Relaxed structures from a DFT study of one O2 molecule on free-standing pristine monolayer InSe

They can include metastable forms, forms that only their symmetry keeps from distorting, and reference structures, such as a clean host or a free molecule. Many lattices were held, and may come from another functional. Learned potentials proposed many of the starting structures, and made any amorphous part.

A sheet (32 In, 2 O and 32 Se atoms, net moment 2 μB), relaxed in r2SCAN+rVV10:
66
Lattice="16.0413 0 0 -8.0206 13.8922 0 0 0 19" pbc="T T F"
Se 2.005 1.164 5.277
Se 6.017 1.162 5.267
Se 10.027 1.161 5.266
Se 14.041 1.165 5.275
Se 0.003 4.634 5.279
Se 4.012 4.637 5.271
Se 8.023 4.637 5.267
Se 12.035 4.639 5.269
Se -2.003 8.107 5.275
Se 2.007 8.107 5.273
Se 6.019 8.109 5.272
Se 10.027 8.111 5.273
Se -4.009 11.582 5.27
Se 0.002 11.581 5.27
Se 4.012 11.581 5.27
Se 8.021 11.581 5.268
In 0.002 2.321 6.574
In 4.014 2.321 6.561
In 8.022 2.321 6.557
In 12.03 2.323 6.556
In -2.003 5.793 6.568
In 2.008 5.793 6.568
In 6.019 5.793 6.561
In 10.028 5.794 6.56
In -4.008 9.268 6.564
In 0.002 9.267 6.563
In 4.013 9.266 6.563
In 8.022 9.269 6.566
In -6.015 12.737 6.561
In -2.003 12.74 6.56
In 2.008 12.74 6.56
In 6.017 12.739 6.561
In 4.015 2.319 9.341
In 8.022 2.318 9.339
In 12.028 2.321 9.337
In -2.002 5.791 9.349
In 2.006 5.791 9.349
In 6.017 5.792 9.342
In 10.027 5.792 9.342
In -4.008 9.266 9.345
In 0.002 9.265 9.344
In 4.012 9.265 9.345
In 8.022 9.269 9.348
In -6.014 12.734 9.343
In -2.004 12.738 9.342
In 2.008 12.738 9.342
In 6.016 12.736 9.342
In 0.002 2.32 9.356
Se 2.013 1.157 10.633
Se 6.019 1.161 10.634
Se 10.027 1.162 10.632
Se 14.029 1.161 10.631
Se 0.001 4.636 10.645
Se 4.014 4.633 10.636
Se 8.022 4.633 10.633
Se 12.031 4.633 10.635
Se -2.003 8.108 10.637
Se 2.007 8.108 10.637
Se 6.017 8.106 10.636
Se 10.028 8.107 10.636
Se -4.008 11.581 10.636
Se 0.002 11.581 10.634
Se 4.012 11.58 10.636
Se 8.021 11.584 10.641
O 0.11 2.14 13.549
O -0.182 0.966 13.734

A sheet (32 In, 2 O and 32 Se atoms), relaxed in r2SCAN+rVV10:
66
Lattice="16.0413 0 0 -8.0206 13.8922 0 0 0 19" pbc="T T F"
Se 14.009 1.002 6.378
Se 2.15 1.111 6.583
Se 11.988 4.784 6.585
Se 4.015 4.63 6.824
Se 8.015 4.657 6.81
Se -2.001 8.083 6.837
Se 1.996 8.086 6.807
Se 6.013 8.122 6.803
Se 10.012 8.123 6.846
Se -4.008 11.58 6.817
Se 0.004 11.569 6.803
Se 4.021 11.57 6.839
Se 9.992 1.146 6.852
Se 6.022 1.167 6.852
Se -0.042 4.605 6.922
Se 8.018 11.641 6.902
In 12.159 2.386 7.62
In -0.032 2.104 7.668
In 3.965 2.301 8.099
In 8.002 2.362 8.121
In -2.124 5.749 8.124
In 2.024 5.789 8.119
In 6.013 5.817 8.107
In 10.039 5.786 8.097
In -4.001 9.28 8.111
In -0.002 9.254 8.107
In 4.002 9.252 8.108
In 8.004 9.29 8.117
In -2.001 12.717 8.109
In 2.007 12.693 8.116
In -5.988 12.837 8.12
In 5.997 12.862 8.115
O 0.067 1.19 9.501
O 12.892 2.705 9.5
In 3.965 2.301 10.899
In 8.001 2.361 10.878
In -2.124 5.748 10.873
In 2.024 5.789 10.879
In 6.013 5.817 10.891
In 10.039 5.786 10.9
In -4.001 9.28 10.888
In -0.002 9.254 10.89
In 4.003 9.252 10.891
In 8.004 9.291 10.883
In -2.001 12.717 10.89
In 2.008 12.693 10.882
In -5.988 12.837 10.88
In 5.997 12.863 10.884
In -0.031 2.103 11.334
In 12.159 2.386 11.379
Se 9.993 1.146 12.147
Se 6.021 1.166 12.147
Se -0.042 4.605 12.075
Se 8.018 11.641 12.098
Se 4.015 4.631 12.174
Se 8.015 4.657 12.188
Se -2 8.082 12.161
Se 1.996 8.086 12.19
Se 6.013 8.121 12.195
Se 10.013 8.122 12.153
Se -4.007 11.579 12.182
Se 0.005 11.568 12.195
Se 4.021 11.57 12.16
Se 2.151 1.111 12.418
Se 11.988 4.785 12.413
Se 14.009 1.002 12.622

A sheet (32 In, 2 O and 32 Se atoms, net moment 2 μB), relaxed in r2SCAN+rVV10:
66
Lattice="16.0413 0 0 -8.0206 13.8922 0 0 0 19" pbc="T T F"
Se 2.002 1.159 4.885
Se 6.014 1.157 4.88
Se 10.023 1.158 4.881
Se 14.036 1.159 4.884
Se -0.002 4.632 4.886
Se 4.006 4.634 4.879
Se 8.019 4.632 4.88
Se 12.031 4.633 4.881
Se -2.007 8.106 4.886
Se 2.003 8.106 4.885
Se 6.011 8.106 4.879
Se 10.026 8.106 4.879
Se -4.013 11.579 4.885
Se -0.002 11.578 4.886
Se 4.009 11.579 4.885
Se 8.019 11.581 4.884
In -0.002 2.317 6.179
In 4.009 2.318 6.17
In 8.018 2.317 6.171
In 12.028 2.317 6.171
In -2.007 5.79 6.177
In 2.003 5.79 6.176
In 6.013 5.791 6.17
In 10.024 5.79 6.171
In -4.013 9.264 6.176
In -0.002 9.263 6.178
In 4.008 9.264 6.176
In 8.019 9.262 6.168
In -6.018 12.737 6.178
In -2.008 12.737 6.177
In 2.003 12.737 6.177
In 6.013 12.737 6.178
In 4.011 2.317 8.949
In 8.019 9.259 8.947
In -0.001 2.315 8.96
In 8.019 2.316 8.952
In 12.028 2.317 8.951
In -2.007 5.788 8.958
In 2.004 5.788 8.957
In 6.014 5.79 8.95
In 10.024 5.789 8.952
In -4.012 9.262 8.957
In -0.002 9.262 8.959
In 4.009 9.263 8.957
In -6.016 12.735 8.96
In -2.007 12.735 8.958
In 2.004 12.735 8.958
In 6.014 12.735 8.96
Se 2.01 1.161 10.246
Se 6.014 1.161 10.245
Se 10.024 1.161 10.245
Se 14.03 1.161 10.247
Se -0.001 4.632 10.25
Se 4.011 4.631 10.245
Se 8.019 4.632 10.242
Se 12.028 4.631 10.245
Se -2.008 8.104 10.249
Se 2.004 8.104 10.249
Se 6.016 8.104 10.244
Se 10.022 8.104 10.244
Se -0.001 11.578 10.249
Se 8.019 11.57 10.245
Se -4.011 11.577 10.251
Se 4.009 11.577 10.25
O -7.992 13.88 12.9
O 0.013 0.058 14.121

A sheet (32 In, 2 O and 32 Se atoms), relaxed in r2SCAN+rVV10:
66
Lattice="16.0413 0 0 -8.0206 13.8922 0 0 0 19" pbc="T T F"
Se 2.129 1.229 6.539
Se 13.923 1.154 6.663
Se 7.962 11.48 6.664
Se 6.021 1.169 6.829
Se 10.019 1.157 6.838
Se 4.024 4.629 6.828
Se 8.022 4.63 6.791
Se 12.019 4.633 6.816
Se -1.998 8.107 6.788
Se 2.008 8.116 6.805
Se 6.012 8.098 6.838
Se 10.022 8.09 6.815
Se 0.013 11.573 6.805
Se 4.017 11.58 6.785
Se 0.001 4.65 6.91
Se -3.993 11.568 6.912
In 0.005 2.16 7.853
In -6.147 12.817 7.853
In 3.985 2.3 8.097
In 8.026 2.333 8.111
In 12.041 2.312 8.104
In -2.05 5.815 8.115
In 2.052 5.826 8.117
In 6.034 5.783 8.11
In 10.01 5.779 8.107
In -4.01 9.208 8.115
In 0.001 9.262 8.102
In 4.01 9.3 8.104
In 8.023 9.271 8.104
In 2.039 12.714 8.104
In -1.949 12.755 8.118
In 6.079 12.771 8.095
O 0.142 0.083 8.777
O 0.139 0.08 10.221
In 3.984 2.3 10.901
In 8.026 2.332 10.885
In 12.041 2.311 10.893
In -2.05 5.815 10.882
In 2.052 5.825 10.877
In 6.034 5.783 10.883
In 10.011 5.779 10.89
In -4.009 9.209 10.882
In 0.002 9.262 10.89
In 4.01 9.299 10.89
In 8.024 9.27 10.893
In 2.039 12.714 10.891
In -1.949 12.755 10.879
In 6.079 12.771 10.901
In 0.005 2.159 11.149
In -6.148 12.817 11.145
Se 0.002 4.65 12.087
Se -3.993 11.568 12.086
Se 6.022 1.17 12.167
Se 10.019 1.156 12.158
Se 4.025 4.63 12.167
Se 8.021 4.63 12.203
Se 12.019 4.633 12.182
Se -1.997 8.108 12.208
Se 2.008 8.116 12.189
Se 6.011 8.096 12.157
Se 10.023 8.09 12.182
Se 0.013 11.571 12.19
Se 4.016 11.579 12.209
Se 13.921 1.153 12.336
Se 7.961 11.479 12.333
Se 2.13 1.228 12.461

A sheet (32 In, 2 O and 32 Se atoms, net moment 2 μB), relaxed in r2SCAN+rVV10:
66
Lattice="16.0413 0 0 -8.0206 13.8922 0 0 0 19" pbc="T T F"
O -4.841 13.126 5.225
O -6.002 12.913 5.55
Se 6.003 1.146 8.403
Se 10.017 1.149 8.404
Se 14.029 1.15 8.407
Se 1.996 1.156 8.412
Se -0.01 4.62 8.409
Se 4 4.62 8.407
Se 8.01 4.622 8.404
Se 12.022 4.622 8.407
Se -2.015 8.094 8.408
Se 1.995 8.092 8.406
Se 6.006 8.095 8.403
Se 10.018 8.096 8.406
Se -4.015 11.563 8.41
Se -0.009 11.567 8.405
Se 4.002 11.568 8.403
Se 8.012 11.569 8.398
In -0.011 2.307 9.706
In 4.005 2.307 9.702
In 8.009 2.305 9.693
In 12.022 2.306 9.697
In -2.014 5.779 9.7
In 1.995 5.778 9.699
In 6.005 5.78 9.696
In 10.015 5.78 9.696
In -4.019 9.25 9.704
In -0.009 9.252 9.697
In 4 9.252 9.694
In 8.011 9.255 9.694
In -6.025 12.725 9.689
In -2.013 12.725 9.699
In 1.997 12.725 9.694
In 6.008 12.725 9.695
In -0.008 2.313 12.486
In 4.005 2.311 12.483
In 8.015 2.312 12.475
In 12.027 2.312 12.478
In -2.01 5.784 12.481
In 2 5.785 12.481
In 6.01 5.782 12.477
In 10.02 5.786 12.477
In -4.015 9.257 12.484
In -0.004 9.258 12.479
In 4.006 9.258 12.475
In 8.015 9.257 12.475
In -6.022 12.73 12.472
In -2.009 12.733 12.481
In 2.001 12.731 12.476
In 6.012 12.731 12.476
Se 1.999 1.151 13.77
Se 6.012 1.155 13.774
Se 10.02 1.154 13.767
Se 14.028 1.152 13.773
Se -0.005 4.629 13.775
Se 4.005 4.627 13.773
Se 8.015 4.626 13.769
Se 12.024 4.627 13.77
Se -2.009 8.1 13.773
Se 2.002 8.101 13.77
Se 6.01 8.1 13.767
Se 10.018 8.1 13.771
Se -4.017 11.576 13.769
Se -0.003 11.573 13.77
Se 4.006 11.573 13.767
Se 8.016 11.573 13.767
